The reaction H2S(g) → S(surface) + H2(g) on initially bare 4H-SiC(11-20), after adsorbing 3.7 S per nm² (1.07 nm² cell) was studied in RPBE//r2SCAN+rVV10 (remark: r2SCAN+rVV10 missed its lab check on metals), where its coverage-averaged reaction energy, 0 → this coverage equals -1.19 eV.

The reaction Cl(g) → Cl(surface) on Cl/O/W(110) (10.6 Cl nm⁻² adsorbed after ½ ML O in threefold hollows with 2×1 order) (1.13 nm² surface cell) was studied in rev-vdW-DF2//r2SCAN+rVV10 (remark: r2SCAN+rVV10 missed its lab check; a rebuilt layer, which a real surface needn't reach), where its coverage-averaged reaction energy, 0 → this coverage equals -2.99 eV.

Within rev-vdW-DF2//r2SCAN+rVV10, the reaction 1/2 N2(g) → N(surface) on initially unpassivated rhodium (111) surface with nitrogen adsorbed to an areal density of 4.0 atoms/nm² (0.75 nm² surface cell) (remark: r2SCAN+rVV10 missed its lab check; its electronic state is in doubt; r2SCAN+rVV10's magnetism here may be an artefact) is found to have a coverage-averaged reaction energy, 0 → this coverage of -0.39 eV and a coverage-averaged reaction energy, 1.3 nm⁻² → this coverage of -0.34 eV.

The reaction N(surface) + 3 HF(g) → 3 F(surface) + NH3(g) on AlN(0001) with a 3:4 F:top-layer Al ratio, after substitution of 1.0 N nm⁻² by 3 F apiece (1.00 nm² surface cell) was studied in RPA@PBEsol//r2SCAN+rVV10 (remark: not checked against measurements; a rebuilt layer, which a real surface needn't reach; the polar slab has an unscreened field), where its coverage-averaged reaction energy, 0 → this coverage equals -4.07 eV.